DFT results

Crystal  System  Theory  Remark  Result
free-standing HfO2 slab (parent phase: antipolar orthorhombic Pbca, orientation: (100), cation layers: 6)  indexed on a 10.0 × 5.2 × 5.0 Å cell, with 1 × (O replaced by NH) on each face per 26 Å² cell  HSE06 on r2SCAN+rVV10 geometries  not checked against measurements; sensitive to the arrangement of H  abs(E_vac(top face) − E_vac(bottom face)) 0.00 eV; change in ionization potential relative to the bare film (from the bulk VBM, averaged over both surfaces) -0.87 eV
wurtzite GaN with Y on 33.3% of the cation sites  (0001) film at +1% biaxial strain, one quasi-random Ga32Y16N48 cell  r2SCAN+rVV10  -  effective coordination number (ECN) of Ga 3.9; mean bond length around Ga 1.980 Å; effective coordination number (ECN) of Y 4.1; mean bond length around Y 2.242 Å; effective coordination number (ECN) of N 3.6; mean bond length around N 2.029 Å
the gas-phase dissociative ionization e⁻ + SnH(OMe) → SnH⁺ + OCH3 + 2 e⁻  -  PBE0-D3(BJ)//ωB97X-D3(BJ)  not checked against measurements  thermodynamic threshold (T = 0 K) 10.46 eV
hydroxylated anatase TiO2(001), with 4.7 terminal OH per nm², after adsorbing 4.7 HF per nm²  removal of one surface atom as H2O(g), 1.28 nm² cell  RPBE//r2SCAN+rVV10  not checked against measurements; a rebuilt layer, which a real surface needn't reach; an upper bound  energy required for removal at the least strongly held site found, any ligands being taken from the surface 0.48 eV